Computed values

NaTlGeF6 [F-43m] by LDA → volume 14.7 Å³/atom
KBe4As2P [C2/m] by HSE06 → volume 16.6 Å³/atom
WTi2S2Se4 [P3m1] by GFN1-xTB (tight binding) (remark: doubtful: it relaxed to a cell whose proportions differ from the given one's by over 8%) → volume 18.3 Å³/atom
Mn4C2PSe [P-6m2] by PBEsol → bulk modulus 198 GPa
C11H12FIN4O3 [P1], at 0.5 GPa by r²SCAN+D3(BJ) → lowest optical phonon at the zone centre (negative if imaginary) 48.40 cm⁻¹
LaSeCl [Pnma] by MN12-SX → calculated smallest direct gap 2.199 eV
Mo2RhNi8 [C2/m] by MACE-MPA-0 (machine-learned potential) (remark: without LO-TO splitting) → highest zone-center phonon frequency 228 cm-1
Ag9Cu [P4/m] by GFN1-xTB (tight binding) → elastic constant C44 29.73 GPa, Poisson's ratio (Hill average) 0.409, longitudinal speed of sound in a polycrystal 3.858 km/s, transverse speed of sound in a polycrystal 1.515 km/s, elastic Debye temperature 193.4 K
Al4BSb5 [I-4m2] by HSE06 → formation energy -0.05 eV/atom
LiAgIn2Se4 [I-4], +1% biaxial strain in the (100) plane by HSE06 → lattice constant c 11.90 Å, density 4.983 g/cm³, mean distance to the nearest neighbour 2.596 Å, shortest distance from In to its first shell of neighbours 2.602 Å, longest distance from In to its first shell of neighbours 2.606 Å, strain normal to the (100) plane -1.312 %
Ta2Cu3 [I4/mmm] by PBEsol → formation energy 0.12 eV/atom
ZrPt2S2Se4 [P3m1] by vdW-DF2 → formation energy -0.77 eV/atom
CoIrCuZn [F-43m] by PBEsol → volume 12.4 Å³/atom
As2Se3S [Cm], on the lattice of Sb2Se3S by HSE06+D3 → mean distance to the nearest neighbour 2.318 Å
VFeGa [I4mm] by PET-OMat-S (machine-learned potential) → elastic constant C44 98.90 GPa, Poisson's ratio (Hill average) 0.310, longitudinal speed of sound in a polycrystal 5.632 km/s, transverse speed of sound in a polycrystal 2.957 km/s, elastic Debye temperature 421.1 K
Pb2ZrSnO6 [P4/mmm] by LAK → volume 14.4 Å³/atom